{"formula": "Sn3GeSi2N8", "sg": "R3m", "case": "neutral Sn-on-Si antisite (4-fold site), 28-atom cell", "xc": "DFT-r2SCAN", "mean outward relaxation of the nearest neighbours around the defect [Å]": 0.182, "displacement d_max of the most displaced host atom [Å]": 0.214}
{"formula": "PdNiF₂", "sg": "R-3m", "xc": "DFT-PBEsol", "lowest zone-center optical phonon frequency (negative if imaginary) [cm^-1]": 49.70}
{"formula": "NbRh3", "sg": "Pm-3m", "case": "(111) surface, 11.1 Å film", "xc": "DFT-r2SCAN", "surface energy [J/m²]": 2.5}
{"formula": "TiIrSi", "sg": "Pnma", "case": "Ir-site Au, 1 in every 8 substituted", "xc": "DFT-r2SCAN", "D(E) averaged from about 0.4 eV below to about 0.4 eV above EF [states/eV per atom]": 0.602}
{"formula": "BaSn₄Sb₂", "sg": "R-3m", "case": "neutral Sn vacancy (4-fold site), 28-atom supercell, elemental reference states", "xc": "DFT-HSE06", "remark": "doubtful: it includes the strain energy of another functional's geometry", "energy of formation [eV]": -0.6}
{"formula": "HfMo₃Se₂Te₆", "sg": "P3m1", "case": "Te-site Cl (site 5 of 6), 1 in every 24 substituted", "xc": "DFT-HSE06", "remark": "doubtful: it includes the strain energy of another functional's geometry", "substitutional energy [eV]": 0.3}
{"formula": "Rb₃CrH₆", "sg": "Fm-3m", "xc": "DFT-HSE06", "calculated widest gap in the density of states around EF [eV]": 4.580, "calculated E_LUMO − E_HOMO [eV]": 4.580, "max. atomic spin moment ms [Bohr magnetons]": 2.415}
{"formula": "Zr2Ni4GaSb", "sg": "P-3m1", "xc": "DFT-HSE06", "D(E) averaged from about 0.2 eV below to about 0.2 eV above EF [states/eV per atom]": 0.402}
{"formula": "Pd₃Te₄", "sg": "R-3m", "xc": "DFT-r2SCAN", "remark": "doubtful: two programs disagree under PBEsol", "formation energy from the elements [eV/atom]": -0.3}
{"formula": "Rb2ReBr6", "sg": "Fm-3m", "xc": "DFT (LDA)", "remark": "not the ground state", "max. atomic spin moment ms [Bohr magnetons]": 2.093}
{"formula": "ordered Sr₀.₅Ca₀.₅AgAs (11-20)", "sg": "P-3m1", "case": "d_slab = 4.5 Å", "xc": "HISS", "ionization energy [eV]": 4.0}
{"formula": "ZrRhAs", "sg": "F-43m", "xc": "PBEsol+DMFT", "long-time d-shell moment in the paramagnet (maximum over sites) [Bohr magnetons]": 0.000, "largest instantaneous d-electron local moment [Bohr magnetons]": 1.191}
{"formula": "ScInAlN₃", "sg": "P3m1", "case": "neutral N self-interstitial, cell size N_atoms = 48", "xc": "r2SCANh", "calculated widest gap in the density of states around EF [eV]": 1.597, "calculated E_LUMO − E_HOMO [eV]": 1.597, "total magnetic moment per cell [Bohr magnetons]": 1, "max. atomic spin moment ms [Bohr magnetons]": 0.410}
{"formula": "Sr₄Ca₆PdIr₃", "sg": "P1", "xc": "SOGGA11", "remark": "doubtful: it includes the strain energy of another functional's geometry", "mixing energy relative to Sr₂Ca₃Ir₂ and Sr₂Ca₃Pd₂ in the C2/m structure [meV/atom]": -10.60}
{"formula": "VNiGa", "sg": "I4mm", "case": "neutral Ni-on-V antisite, 27-atom cell, from the pure elements", "xc": "PET-OMat-S (machine-learned potential)", "energy of formation [eV]": 0.4}
{"formula": "ScHf2N3", "sg": "P-3m1", "case": "(10-10) surface, 11.0 Å film", "xc": "SOGGA", "remark": "doubtful: it includes the strain energy of another functional's geometry", "surface energy [J/m²]": 3.4}